Calculated properties

compound  symmetry  system  theory  remark  result  experiment
CaO2  Pa-3  -  r²SCAN  -  magnetization M 0.00 Bohr magnetons per atom  -
double perovskite Pb₂MgTeO₆  Fm3̄m  -  HSE06  -  minimum direct CB1–CB2 splitting near the CBM (HSE06, up to 5 eV) 1.11 eV  -
trinickel boride (Ni₃B)  Pnma  interstitial carbon  r²SCAN  -  binding energy E_b of one inserted C atom -1.13 eV; effective volume of one added carbon atom 7.2 Å^3; ΔM_tot of the cell on adding one C atom 0.00 Bohr magnetons  -
LTO lanthanum copper oxide  -  -  r2SCAN+rVV10  -  bulk modulus B 141 GPa  bulk modulus 112.5 GPa (orthorhombic, single crystal, 297 K, from single-crystal elastic constants, resonant ultrasound)
dysprosium magnesium chromium sulfide DyMg₂Cr₃S₈  R3̄m  -  HSE06  4f levels left out  calculated energy band gap 2.52 eV  -
niobium nitride Nb₅N₆  P6₃/mcm  (112̄1) facet  r²SCAN  -  surface energy per unit area 2.27 J/m^2  -
calcium zinc gallium germanide CaZnGa₂Ge  I4̄m2  -  r2SCAN+rVV10  -  volume 19.4 Å³/atom  -
Mn2Co3Ga  Cmmm  (010) surface  r²SCAN  -  surface energy per unit area 1.85 J/m^2  -
GeSiSe₃(100) surface  P2₁/c  -  DD-RSH-CAM, as a correction to r2SCAN+rVV10  -  ionization energy (IE) calculated with the DD-RSH-CAM hybrid functional 5.90 eV; depth of the DD-RSH-CAM conduction band minimum below the vacuum level 3.58 eV  -
zinc-blende indium monophosphide  -  wavelength: 1550  HSE06 with independent particles  -  HSE06 absorption coefficient at 1550 nm 0 per μm; independent-particle optical dielectric constant from the HSE06 band structure 8.35  electronic permittivity 9.52 (300 K)
corundum-type Mg₄Ta₂O₉  P3̄c1  interstitial aluminum  the study of a defect (r2SCAN, against HSE06's band edges)  -  ΔE_f of the defect at midgap under optimal growth conditions for its formation -0.72 eV; formation energy of the interstitial with the Fermi level at midgap, referenced to the pure element -2.33 eV  -
TlSc4S6  Cmcm  -  r2SCAN+rVV10  -  bulk modulus B 69 GPa  -